AlCuS4Sn (Imma, No. 74) by HSE06 => calculated minimum direct band gap 1.53 eV, calculated band gap with SOC 1.46 eV
ordered Bi2Te2.5Se0.5 (C2/m, No. 12) by HSE06 => calculated minimum direct band gap 0.38 eV
LaTiSbO6 (P312) by HSE06 => calculated minimum direct band gap 4.83 eV, calculated band gap with SOC 4.68 eV
beta-NaFeO2-type CdGeN2 by r2SCAN => calculated minimum direct band gap 1.45 eV